With PBEsol on r2SCAN geometries, we obtain for Sn in solid solution in CW$_{2}$ (P$\bar{3}$1m) (chemical-potential range limited by precipitation of the pure elements or by vacancies forming spontaneously, without other compounds as competing phases) (remark: the same calculation in r2SCAN missed its lab check; this route is in doubt) an equilibrium activation energy Q for diffusion via W vacancies in the W-rich limit, measured from its lowest-energy site of 4.30 eV and an activation energy for W-vacancy-mediated diffusion at equilibrium under C-rich conditions, referenced to the most stable site of 4.20 eV. With r2SCAN, we obtain for Y in solid solution in Si$_{2}$W (I4/mmm) (chemical-potential range limited by precipitation of the pure elements or by vacancies forming spontaneously, without other compounds as competing phases) (remark: this method missed its lab check; may not be converged with the cell's size; this route is in doubt) an equilibrium activation energy Q for diffusion via W vacancies in the W-rich limit, measured from its lowest-energy site of 9.06 eV and an activation energy for W-vacancy-mediated diffusion at equilibrium under Si-rich conditions, referenced to the most stable site of 8.13 eV. With r2SCAN, we obtain for Rh in solid solution in CW (P$\bar{6}$m2) (chemical-potential range limited by precipitation of the pure elements or by vacancies forming spontaneously, without other compounds as competing phases) (remark: this method missed its lab check) an equilibrium activation energy Q for diffusion via W vacancies in the W-rich limit, measured from its lowest-energy site of 9.82 eV and an activation energy for W-vacancy-mediated diffusion at equilibrium under C-rich conditions, referenced to the most stable site of 9.36 eV.